Simulation summary

crystal	symmetry	system	functional	remark	result
rutile GeO2 (P42/mnm) with Ce on 6.25% of the Ge sites (2.2×10²¹ cm⁻³)	-	periodic array of neutral dopants, at the undoped r2SCAN lattice, site symmetry mmm, no spin-orbit coupling	LAK on r²SCAN geometries	not checked against measurements; another form is close in energy, and other methods may prefer it	mean energy of the Ce f level in the conduction band (above the valence band edge) 3.45 eV; bottom of the Ce f level in the conduction band (above the valence band edge) 3.13 eV; top of the Ce f level in the conduction band (above the valence band edge) 4.03 eV; filling of the Ce f level in the conduction band 0.0 %; share on Ce of the Ce f level in the conduction band 92 %
freestanding (101)-oriented rutile GeO2 (P42/mnm) film 6 cation layers thick	-	2×1 in-plane cell, uptake of 6 H2O per face per 46 Å²	one-shot HSE06 on r²SCAN+rVV10 orbitals and geometries	this method missed its lab check; some molecules are loosely bound and turn easily; sensitive to the arrangement of H; the k-mesh can miss a band edge	ionization energy from the bulk VBM averaged over both surfaces 7.17 eV
SiHCl3* dissociation into SiCl3* and H* on the Si-terminated (112) surface of tetragonal WSi2 with 6.4 preadsorbed Br atoms per nm²	-	lateral cell area: 1.24 nm²	harmonic transition-state theory on optB88-vdW//rev-vdW-DF2	the same calculation in rev-vdW-DF2 missed its lab check on clean surfaces' barriers; the surface itself rearranges; the layer has a lower arrangement that the search missed; the barrier may be too high, as the path starts above the reactants' lowest state; the layer rearranges into a higher form than its reference, and a lower one may exist; may be too fast, as any rise to the separated fragments isn't counted	200 °C forward rate constant, log10(k/s⁻¹) -4.4; 300 °C forward rate constant, log10(k/s⁻¹) -1.5; 400 °C forward rate constant, log10(k/s⁻¹) 0.5
fivefold site on the (01-12) surface of GaF3	-	ligand transfer F* + AlCl3 → Cl* + AlFCl2, which hands Cl to a top Ga atom (originally bonded to 5 F), A = 2.01 nm² per surface cell	rev-vdW-DF2//r²SCAN+rVV10	r2SCAN+rVV10 missed its lab check on barriers; no saddle was found; the ligand ends on another atom	activation energy from the adsorbed state 1.57 eV
(2×2)-O/Ru(0001), 0.25 ML in hcp hollow sites	-	band of the umbrella of CH3 bonded to N (mixed with the antisymmetric deformation of CH3 bonded to N; 7 modes per cell) at the reacting site after the step Hf(NMe2)4 → Hf(NMe2)3* + NMe2*, A_cell = 1.0 nm²	DFT-PBEsol	such values missed their lab check in r2SCAN+rVV10; the product may have lower forms	intensity-weighted mean harmonic frequency 1365 cm-1
CHCHCCC* dissociating to CHCHC* + C2* on Al/Cu-terminated η2 CuAl(001) in the b < c < a axis convention	-	-	r²SCAN+rVV10//rev-vdW-DF2	not checked against measurements	reaction energy for separately adsorbed reactants and products 0.87 eV
zincblende gallium phosphide	F-43m	nearest-neighbor Te_P–Va_Ga pair, charge -1, spin 1/2, about Cs symmetry, nucleus: P with 4 Ga at 2.36 to 2.38 Å, 3.79 Å from the atom with the most spin, mean of 2 alike	PBEsol on HSE06 geometries	the isotropic part lacks core polarization; in a test radical the isotropic part was over 25% off the all-electron value	³¹P Fermi contact hyperfine constant 35.4 MHz; ³¹P anisotropic hyperfine coupling constant b (A∥ = a + 2b) 18.2 MHz
silicon carbodiimide nitride	Aea2	point defect Er_Si, Δμi = 0 for all elements, relative to the elemental phases	r²SCAN with HSE06 band edges	not converged with the cell's size; the guest's 4f shell is frozen; not checked against measurements	defect formation energy with EF halfway between the VBM and CBM 0.09 eV; equilibrium charge state for a mid-gap Fermi level -1 e
(10-14)-oriented CoCl2 surface	-	ligand transfer Cl* + Al(CH3)3 → CH3* + AlCl(CH3)2, which hands CH3 to a top Co atom (originally bonded to 5 Cl), A = 1.49 nm² per surface cell	r²SCAN+rVV10	this method missed its lab check on barriers; a higher saddle may lie on the way; a lower path may exist	activation energy from the adsorbed state 0.91 eV; apparent activation barrier relative to the separated reactants -0.17 eV; overall energy barrier, desorption included (largest energy rise from any state to any later state) 1.71 eV
RhCl(CO)2(a) → Rh(CO)2(a) + Cl(a) on the Rh(211) surface with a preadsorbed silicon density of 3.7 atoms/nm²	-	lateral cell area: 1.07 nm²	harmonic transition-state theory on r²SCAN+rVV10//rev-vdW-DF2	the same calculation in rev-vdW-DF2 missed its lab check on clean surfaces' barriers; a bond is so stretched that an adsorbate may be little more than its pieces; a ligand is bound by another atom than usual; an adsorbed state may be short-lived; it may split as it lands; no saddle, as the path falls straight to the products; the slab's lower magnetic state isn't used; may be too fast, as any rise to the separated fragments isn't counted	200 °C forward rate constant, log10(k/s⁻¹) 12.6; 300 °C forward rate constant, log10(k/s⁻¹) 12.5; 400 °C forward rate constant, log10(k/s⁻¹) 12.4
wurtzite aluminum nitride	P63mc	nearest-neighbor C_N–Va_Al pair, spin state with total moment 1 μB for defect charge +3 and 0 μB for defect charge +2	DD-r²SCAN	it has rearranged away from the named sites; the same atoms are lower as another defect; an unsure charge correction; such values missed their lab check	spectral width of the emission at T = 0 K (e⁻ capture, initial q = +3) 0.61 eV
amorphous In-Ga-Zn-O (In:Ga:Zn = 1:1:4)	-	84 O atoms, undefected host, quenched structure no. 5	LAK on r²SCAN geometries	such values missed their lab check; a learned potential made the glass	mean absolute ¹⁷O quadrupolar coupling constant C_Q over all sites 3.00 MHz; average absolute nuclear quadrupole coupling constant (C_Q) of ¹⁷O for the 27 sites with 3-fold metal coordination 4.19 MHz; average absolute nuclear quadrupole coupling constant (C_Q) of ¹⁷O for the 57 sites with 4-fold metal coordination 2.43 MHz
amorphous HfO2 on amorphous InGaZnO4	-	O atom (bonded to 1 H at 0.99 Å, 1 Zn at 1.99 Å and 1 In at 2.02 Å; bonded to the added H; 2.1 Å into the amorphous InGaZnO4 from the interface) at Si on Ga's site with added H (charge +2; 2.6 Å into the amorphous InGaZnO4 from the interface) in a stack	PBEsol ΔSCF on HSE06 geometries	atoms' shifts narrowly missed their lab check; one small model of the interface; includes a wider rearrangement of the stack	EB − ⟨EB⟩ for O 1s (average taken inside the amorphous InGaZnO4 without the defect) 0.82 eV; oxygen 1s chemical shift excluding final-state screening, referred to the average photoemission line inside the amorphous InGaZnO4 film without the defect 0.16 eV; core-hole relaxation contribution to the O 1s chemical shift vs. the defect-free a-InGaZnO4 interior average 0.66 eV
wurtzite zinc oxide	P63mc	nearest-neighbor Ag_Zn–Na_Zn pair, lowest-energy structure taken separately for each charge	DFT-r2SCAN	the pair may not be bound; not checked against measurements	V_rel (q = -2, EF = VBM) 10.6 Å3; relaxation volume for q = -2, EF at the CBM 7.3 Å3; dE_f/dε_∥ ((001) biaxial strain, tension positive, charge state -2, EF = E_VBM) -108 meV/%; strain coefficient of the formation energy for uniaxial stress along [100], tension positive, charge state q = -2, EF = VBM -28 meV/%
α-cristobalite SiO2(101) with 4.9 single silanols per nm²	-	reaction O-GaEt2* + O3 → O-GaEt(OOOEt)* (oxidant's insertion; following O-H* + GaEt3 → O-GaEt2* + C2H6; the grafted Ga is bonded to one O and one OH of the surface), 1.63 nm² cell	rev-vdW-DF2//r²SCAN+rVV10	not checked against measurements; a barrierless path may exist; a higher saddle may lie on the way; one determinant describes ozone poorly; the saddle covers only a later part of the step; the saddle covers only part of the step	reverse barrier 2.24 eV
4H-silicon carbide	-	point defect Sc_Si, 4H polytype, charge 0, spin 1/2, on the quasi-cubic site of Si, about Cs symmetry, nucleus: Sc with 4 C at 2.10 to 2.16 Å, part of the defect, 2.16 Å from the atom with the most spin	PBEsol on HSE06 geometries	-	net spin within the atom's Voronoi cell 0.098 electrons
ferroelectric orthorhombic hafnium oxide	-	nearest-neighbor Mg_Hf–Va_O pair, charge +1, spin 1/2, on the O site with 3 Hf at a mean 2.10 Å, about C1 symmetry, nucleus: Hf with 7 O at 2.09 to 2.21 Å, 2.14 Å from the atom with the most spin	DD-PBE0 on HSE06 geometries	this charge is never the stable one; the electron may be partly the host's own; the isotropic part lacks core polarization	¹⁷⁷Hf Fermi contact hyperfine interaction -20.2 MHz; axial part (A∥ − A_iso)/2 of the ¹⁷⁷Hf hyperfine tensor -0.79 MHz
amorphous Ga-Zn-O with Ga:Zn = 1:5	-	O atom (neighbours Ga at 1.86 Å (which has 4 O), Zn at 1.96 Å (4 O), Zn at 2.04 Å (4 O), Zn at 2.05 Å (2 O); 2.43 Å from the defect) at an O vacancy with one H 2.6 Å away (charge -1; as H on metal; the missing O was bonded to 1 Ga and 2 Zn; the metals nearest to the vacant site are Zn at 1.4 Å, Zn at 1.5 Å, Zn at 1.8 Å, Ga at 2.5 Å and Zn at 2.9 Å)	HSE06 ΔSCF on r²SCAN geometries	not checked against measurements; a learned potential made the glass; it may ionize in a larger cell; metals trap two of the electrons, and in HSE06 such forms are almost never as stable as charge +1; without the cell's charged background, about 0.2 eV higher per unit of positive charge	core-electron binding energy shift ΔCEBE of O 1s from the O mean in the defect-free film 0.96 eV
GaN(0001) surface with OH on three out of every four top Ga atoms and H2O on the fourth	-	reaction O-H* + InMe3 → O-InMe2* + CH4 (first ligand exchange), lateral cell area of 1.05 nm²	transition-state theory on RPBE//r²SCAN+rVV10	r2SCAN+rVV10 missed its lab check on barriers; other bonds change too; the polar slab has an unscreened field	log10 of the reaction rate per free site in s⁻¹ from the gas at 1 Torr and 200 °C -7.3; log10 of the reaction rate per free site in s⁻¹ from the gas at 1 Torr and 300 °C -6.1; log10 of the reaction rate per free site in s⁻¹ from the gas at 1 Torr and 400 °C -5.3
pristine aluminum (111) substrate	-	surface Al atom (bonded to 9 Al, and to Ta of the adsorbate; level with the adsorbate-free surface's top heavy atom) beside intact adsorbed TaCl5, coverage 0.91 × 10¹⁴ cm⁻²	r²SCAN+rVV10	-	shortest Al–Al bond length 2.77 Å; maximum Al–Al bond length 3.01 Å; Al–Ta(ads) bond length 2.74 Å
the gas-phase ligand exchange WH(O)F3 + AlH3 → WH2(O)F2 + AlH2F	-	-	PBE0-D3(BJ)//ωB97X-D3(BJ) (ωB97X-V for some structures)	not checked against measurements; the saddle lies below the separated products	enthalpy of activation at 298 K (singlet pathway, from separated reactants) -83.5 kJ/mol
reaction IrO(MeCp)* → IrO* + (MeCp)* on Ir(100)	-	-	rev-vdW-DF2	this method puts whole depositions too far uphill; an adsorbate's ring lies on the surface, and has nearly left its metal	reaction energy for separately adsorbed reactants and products -1.31 eV
a-Ga2O3	-	Ga atom (neighbours O at 1.82, 1.88 and 1.92 Å; H at 1.54 Å; nearest metal Ga at 3.15 Å; 1.54 Å from the defect) at an O vacancy holding one H (charge -1; as H on metal; the missing O was bonded to 3 Ga; nearest metals Ga at 1.7 Å, Ga at 1.9 Å, Ga at 2.1 Å, Ga at 3.1 Å and Ga at 3.3 Å)	DFT-r2SCAN	such values missed their lab check; a learned potential made the glass; metals trap two of the electrons; includes a lasting rearrangement of the glass	gallium-71 quadrupolar coupling C_Q -26.3 MHz; quadrupole asymmetry parameter η 0.60
amorphous In-Ga-O with In:Ga = 1:5	-	O atom (of a hydroxyl; neighbours Ga at 1.83 Å (which has 4 O), Ga at 2.07 Å (5 O); H at 0.983 Å; 0.98 Å from the defect) at interstitial H (charge +1; as a hydroxyl; nearest metals Ga at 2.3 Å, Ga at 2.6 Å, Ga at 2.6 Å, Ga at 2.7 Å and Ga at 2.9 Å), broadened by 1 eV, energy scale aligned to the experimental peak of ZnO	LAK with a full core hole on r²SCAN geometries	not checked against measurements; a learned potential made the glass	O K-edge absorption cross section at the 1st of 4 peaks 0.92 Mb; X-ray absorption cross-section σ at the 2nd of 4 O K-edge peaks 1.14 Mb; O K-edge absorption cross section at the 3rd of 4 peaks 1.27 Mb; σ_peak (O K-edge, peak 4 of 4) 0.37 Mb